* bare Mo(110) surface, band of the rock of CH3 bonded to In (2 modes per cell) at the reacting site after the step InMe3 → InMe2* + Me*, slab model with a cell area of 1.1 nm²: r²SCAN+rVV10 (remark: such values missed their lab check in r2SCAN+rVV10; the product may have lower forms) harmonic vibrational frequency of the band's lowest mode 668 cm-1, harmonic vibrational frequency of the band's highest mode 691 cm-1
* α-cristobalite SiO2(101) with 4.9 single silanols per nm², band of the umbrella of CH3 bonded to C (mixed with the wag of CH2 bonded to C and O; 3 modes per cell) at the reacting site after the step O-H* + Hf(OEt)4 → O-Hf(OEt)3* + EtOH, 1.6 nm² cell: r²SCAN+rVV10 (remark: such values missed their lab check in r2SCAN+rVV10; the product may have lower forms) harmonic vibrational frequency of the band's lowest mode 1371 cm-1, harmonic vibrational frequency of the band's highest mode 1381 cm-1
* bare Ru(0001) surface, band of the bend of CH bonded to two C, Pt and Ru (mixed with the C-C stretch of CH bonded to two C, Pt and Ru; the 5th highest in wavenumber of 8 such; 2 modes per cell) at the reacting site after the step Pt(MeCp)Me3 → C9H15Pt* + H* (Pt(MeCp)Me3 dissociates at a C-H bond of the ring's methyl), slab model with a cell area of 1.0 nm²: r²SCAN+rVV10 (remark: such values missed their lab check in r2SCAN+rVV10; the product may have lower forms) harmonic vibrational frequency of the band's lowest mode 1001 cm-1, harmonic vibrational frequency of the band's highest mode 1022 cm-1
* β-Si3N4(0001) with surface densities of 6.0 nm⁻² for NH2 and 6.0 nm⁻² for NH, band of the bend of NH bonded to two Si (2 modes per cell) at the reacting site before the step N-H* + B2H6 → N-B2H5* + H2, slab model with a cell area of 1.5 nm²: r²SCAN+rVV10 (remark: such values missed their lab check in r2SCAN+rVV10) harmonic vibrational frequency of the band's lowest mode 1206 cm-1, harmonic vibrational frequency of the band's highest mode 1220 cm-1, harmonic frequency (E ⊥ surface) 1220 cm-1, ν̃_harm for in-plane polarised light 1210 cm-1
* Si(001)-(2×1) slab with the remaining surface sites passivated by hydrogen, band of the Si-Cl stretch of Cl bonded to Si (mixed with the antisymmetric Si-C stretch of C bonded to four Si; 2 modes per cell) at the reacting site after the step SiH2Cl2(g) → SiH2Cl* + Cl* (at the two atoms of one dimer (bare Si and bare C)), slab model with a cell area of 2.4 nm²: r²SCAN+rVV10 (remark: the product may have lower forms; less sure, as it couples to atoms that were held) harmonic vibrational frequency of the band's lowest mode 512 cm-1, harmonic vibrational frequency of the band's highest mode 538 cm-1, harmonic frequency (E ⊥ surface) 522 cm-1, ν̃_harm for in-plane polarised light 517 cm-1
* 4H-SiC(0001) with bilayer steps and hydrogen termination, band of the bend of CH bonded to three Si (mixed with the antisymmetric Si-C stretch of CH bonded to three Si; 4 modes per cell) at the reacting site before the step H* + H* → H2(g) (at two neighbouring atoms of a step's edge (C-H and C-H); with very narrow terraces), slab model with a cell area of 2.6 nm²: r²SCAN+rVV10 harmonic vibrational frequency of the band's lowest mode 947 cm-1, harmonic vibrational frequency of the band's highest mode 983 cm-1, harmonic frequency (E ⊥ surface) 983 cm-1, ν̃_harm for in-plane polarised light 955 cm-1
* hydroxyl-covered (0001) face of alpha-Al2O3 with 15.3 bridged OH groups/nm², band of the twist of CH2 bonded to two C (mixed with the wag of CH2 bonded to two C; C-C stretch of CH2 bonded to two C; the higher in wavenumber of 2 such; 2 modes per cell) at the reacting site after the step Ru(chd)(CO)3 → Ru(chd)(CO)2* + CO (chd = 1,3-cyclohexadiene), slab model with a cell area of 1.4 nm²: r²SCAN+rVV10 (remark: such values missed their lab check in r2SCAN+rVV10; the product may have lower forms) harmonic vibrational frequency of the band's lowest mode 1260 cm-1, harmonic vibrational frequency of the band's highest mode 1272 cm-1